Calculated properties

Calculations on an O atom (neighbours Ga at 1.90 Å (which has 3 O), Ga at 1.90 Å (4 O), In at 2.18 Å (5 O), In at 2.53 Å (6 O); 3.23 Å from the defect) at an O vacancy with one H 3.4 Å away (charge 0; as H on metal; the missing O was bonded to 1 Ga and 3 Zn; the metals nearest to the vacant site are Zn at 1.7 Å, Ga at 1.8 Å, Zn at 2.0 Å, In at 3.2 Å and Ga at 3.5 Å) in amorphous InGaZnO_x (In/Ga/Zn molar ratio 3/2/1) with DFT (r2SCAN) (remark: a learned potential made the glass; this form is never the stable one in HSE06) yield a site-projected s spin magnetisation (PAW sphere) of 0.004 electrons and a l = 1 projected spin population in the atom's PAW augmentation sphere of 0.062 electrons.
With HSE06 on r²SCAN geometries, we obtain for an O atom (bonded to 2 In and 2 Zn at 1.95 to 2.16 Å) in amorphous InGaZnO_x (In/Ga/Zn molar ratio 5/1/6) (defect-free, melt-quenched sample 6) (remark: such values missed their lab check; a learned potential made the glass) an electric quadrupole coupling constant C_Q of the O-17 nucleus of 1.98 MHz.
Calculations on Be on Al's site in α-Al2O3 in R-3c (net spin 1 μB at charge 0 and 0 μB at charge -1) with hybrid DFT (HSE06) (remark: such energies were too low in their lab check) yield a vertical PL energy, conduction band electron captured by the defect at q = 0 of 5.42 eV and a vertical photoionization energy for hole emission from charge state 0 of 2.70 eV.
Calculations on t-phase Hf0.5Zr0.5O2 (P42/nmc) with 6.25% K (cation-site basis) and 4.69% compensating O vacancies (O-site basis) (fully relaxed, single Hf15Zr15K2O61 SQS) with DFT-LDA (remark: the same calculation in r2SCAN+rVV10 missed its lab check; a more distorted form of the stress-free polar phase is lower; the tetragonal cell is distorted, and is tetragonal only on average) yield an E − E_Pca2_1 of -63.8 meV per formula unit.
With rev-vdW-DF2, we obtain for the band of the Mo-O stretch of O bonded to Mo (mixed with the twist of NH2 bonded to Al and Mo; bend of NH bonded to three Al; the lower in wavenumber of 2 such; one mode per cell) at the reacting site after the step N-H* + MoO2Cl2 → N-MoO2Cl* + HCl on AlN(10-10) with NH2 and H coadsorbed one per site on all first-layer Al and N atoms respectively (lateral cell size 0.9 nm²) (remark: not checked against measurements; the product may have lower forms) an IIR per cell (E ⊥ surface) of 13 km/mol.
With rev-vdW-DF2//r²SCAN+rVV10, we obtain for the reaction Co(DME)* + 2 Cl* → CoCl2(DME)(g) (DME = 1,2-dimethoxyethane) at the added Co atom (originally bonded to 4 Cl) on CoCl2(10-14) + 1 CoCl2 unit (lateral cell area of 1.49 nm²) (remark: not checked against measurements) an E_des of the etch product of 1.56 eV.
Calculations on a 4-atom Ir cluster on α-cristobalite SiO2(101) with 4.9 Cl per nm² (lowest form found, unreacted with the surface) with r²SCAN+rVV10 (remark: this method missed its lab check; a much lower form may have been missed; rests on an intact structure that is metastable against reacting with the surface; the flat form may be barely stable, or a saddle; the heaped form may be barely stable, or a saddle) yield a cluster binding energy per atom vs. separated adatoms on the surface (positive = bound) of 2.13 eV, a reaction energy for cluster(N) → cluster(N−1) + isolated adatom, all adsorbed of 3.42 eV, a formation energy per metal atom (reference: bulk metal) of 3.85 eV and a mean adsorption energy per atom relative to free atoms (positive = exothermic) of 3.73 eV.
Calculations on the F–Li complex (F(i)–Li(Zn)) in indium gallium zinc oxide in P2/m, monoclinic (cation-ordered structure, total magnetic moment 3 μB for q = +1 and 2 μB for q = 0, metastable configuration at q = 0) with hybrid DFT (HSE06) (remark: the same atoms are lower as another defect; from an extrapolated curve; such values missed their lab check) yield a lattice relaxation energy in charge state +1, starting from the relaxed structure of charge state 0 of 0.79 eV and a Huang–Rhys factor on the q = +1 potential energy surface, starting from the q = 0 structure of 26.
Calculations on Ruddlesden-Popper Sr4Ti3O10 with 1 Sr replaced by K and 1 Ti replaced by Ta per 2 formula units (relaxed to zero stress, lowest-energy configuration sampled, SG C2) with r²SCAN+rVV10 (remark: not checked against measurements) yield an ECN of K of 8.8, a maximum K displacement from the ideal position of 0.09 Å, a mean bond distance around Ti of 1.946 Å, a shortest bond distance involving titanium of 1.838 Å, an ECN of Ti of 5.7 and a maximum Ti displacement from the ideal position of 0.19 Å.
With HSE06 on r²SCAN geometries, we obtain for an O atom (bonded to 3 In and 1 Zn; 2.97 Å from the defect) at interstitial H (charge -1; as a hydroxyl; nearest metals Zn at 2.4 Å, Zn at 2.6 Å, In at 2.7 Å, In at 2.8 Å and In at 2.8 Å) in amorphous In-Zn-O with In:Zn = 2:1 (remark: such values missed their lab check; a learned potential made the glass; it may ionize in a larger cell; metals trap two of the electrons, and in HSE06 such forms are almost never as stable as charge +1) an electric quadrupole coupling constant C_Q of the O-17 nucleus of 2.82 MHz.
With hybrid DFT (HSE06), we obtain for the Ta–Sc complex (Ta(Hf)–Sc(Hf)) in monoclinic hafnium(IV) oxide in P21/c, monoclinic (charge +1, spin 1/2, about C1 symmetry, nucleus: O with 2 Hf at 2.14 to 2.24 Å and 1 Sc at 2.19 Å, with the most spin) a ¹⁷O isotropic hyperfine coupling constant of -44.5 MHz, an axial component of the ¹⁷O hyperfine tensor, (A∥ − A_iso)/2 of -122 MHz, an oxygen-17 quadrupole coupling constant (QCC) of -14.5 MHz, a nuclear quadrupole coupling asymmetry η of 0.09, a ∫(ρ↑ − ρ↓) dV over the atom's Voronoi cell of 0.827 electrons and a l = 0 projected spin population in the atom's PAW sphere of 0.012 electrons.
Calculations on one I atom captured by the Al monovacancy in titanium trialuminide in I4/mmm, tetragonal (lowest-energy V_Al site, I coordination: 4 Ti + 8 Al, incl. E_f(V_Al), μ_I from I2(g), μ_Al from pure Al) with DFT (r2SCAN) (remark: not checked against measurements) yield an E_sol (no ZPE) of 2.25 eV and a ZPE-corrected solution energy of 2.27 eV.
Calculations on an O atom (bonded to 1 In and 2 Ga at 1.83 to 2.31 Å) in amorphous InGaZnO_x (In/Ga/Zn molar ratio 1/3/6) (defect-free, melt-quenched sample 8) with DFT (r2SCAN) (remark: such values missed their lab check; a learned potential made the glass) yield an electric quadrupole coupling constant C_Q of the O-17 nucleus of 5.36 MHz and an asymmetry parameter of the nuclear quadrupole interaction of 0.24.
With DD-r²SCAN, we obtain for Zr on Y's site next to Zr on Y's site in cubic Y2O3 in Ia-3 (in its lowest form at each charge) (remark: its two charges lie on unlike sites or axes; not checked against measurements) an acceptor ionization energy (0/−) of 6.17 eV, a shift per unit pressure of the (0/-1) defect level measured from the valence band edge, ET − EV of 26 meV/GPa and a pressure coefficient of the (0/-1) transition level relative to the conduction band, as depth below the CBM of 3 meV/GPa.
Calculations on the reaction Pt(MeCp)(CH2)(CH3)2* → Pt(MeCp)(CH3)2* + CH2* on Si-terminated PtSi(011) (axes b < a < c) with rev-vdW-DF2 (remark: this method missed its lab check) yield an activation energy from the adsorbed reactant of 0.61 eV.
Calculations on an O atom (bonded to 4 In; 3.10 Å from the defect) at an O vacancy holding one H (charge -1; as H on metal; the missing O was bonded to 3 In and 1 Ga; nearest metals Ga at 1.6 Å, In at 1.8 Å, In at 2.3 Å, In at 2.7 Å and In at 3.4 Å) in amorphous InGaZnO_x (In/Ga/Zn molar ratio 3/1/1) with DFT (r2SCAN) (remark: such values missed their lab check; a learned potential made the glass; metals trap two of the electrons, and in HSE06 such forms are almost never as stable as charge +1) yield an electric quadrupole coupling constant C_Q of the O-17 nucleus of 2.05 MHz and an asymmetry parameter of the nuclear quadrupole interaction of 0.09.